We ran r²SCAN on CoNi4Al5 [P4/mmm] and found that its spectral extent of optical hyperbolicity is 0.00 eV and its average imaginary part of the interband relative permittivity (800–2500 nm) is 13.

We ran r²SCAN on Sc4Ni2In5 [P2/m] and found that its spectral extent of optical hyperbolicity is 0.00 eV and its average imaginary part of the interband relative permittivity (800–2500 nm) is 36.

We ran r²SCAN on CaAg2Sn3 [Immm] and found that its spectral extent of optical hyperbolicity is 0.00 eV and its average imaginary part of the interband relative permittivity (800–2500 nm) is 56.

When La3Au2 [P4/mbm] is calculated with r²SCAN, the spectral extent of optical hyperbolicity is 0.00 eV and the average imaginary part of the interband relative permittivity (800–2500 nm) is 55.

When TiAg2 [P4/nmm] is calculated with r²SCAN, the spectral extent of optical hyperbolicity is 0.00 eV and the average imaginary part of the interband relative permittivity (800–2500 nm) is 35.

When FrAuSn2 [Cmcm] is calculated with r²SCAN, the spectral extent of optical hyperbolicity is 0.35 eV and the average imaginary part of the interband relative permittivity (800–2500 nm) is 13.

When Ti2Ta2Zn [Fmmm] is calculated with r²SCAN, the spectral extent of optical hyperbolicity is 0.00 eV and the average imaginary part of the interband relative permittivity (800–2500 nm) is 48.

When Rh5PdGa4 [P4/mmm] is calculated with r²SCAN, the spectral extent of optical hyperbolicity is 0.00 eV and the average imaginary part of the interband relative permittivity (800–2500 nm) is 37.

When Y2AlSi3 [Fmmm] is calculated with r²SCAN, the spectral extent of optical hyperbolicity is 0.00 eV and the average imaginary part of the interband relative permittivity (800–2500 nm) is 38.

When Pd4AuIn3 [P4/mmm] is calculated with r²SCAN, the spectral extent of optical hyperbolicity is 0.00 eV and the average imaginary part of the interband relative permittivity (800–2500 nm) is 19.

We ran r²SCAN on BaIn6 [P4/nbm] and found that its spectral extent of optical hyperbolicity is 0.00 eV and its average imaginary part of the interband relative permittivity (800–2500 nm) is 39.

When Co2Ni3 [I4/mmm] is calculated with r²SCAN, the spectral extent of optical hyperbolicity is 0.00 eV and the average imaginary part of the interband relative permittivity (800–2500 nm) is 37.

We ran r²SCAN on Ba2Au4ZnIn3 [P-4m2] and found that its spectral extent of optical hyperbolicity is 0.00 eV and its average imaginary part of the interband relative permittivity (800–2500 nm) is 32.

We ran r²SCAN on ZrPdAg [P63/mmc] and found that its spectral extent of optical hyperbolicity is 0.00 eV and its average imaginary part of the interband relative permittivity (800–2500 nm) is 39.

When Y2Pt4InGa3 [P-4m2] is calculated with r²SCAN, the spectral extent of optical hyperbolicity is 0.00 eV and the average imaginary part of the interband relative permittivity (800–2500 nm) is 40.

When ZrCuZn11 [C2/m] is calculated with r²SCAN, the spectral extent of optical hyperbolicity is 0.00 eV and the average imaginary part of the interband relative permittivity (800–2500 nm) is 41.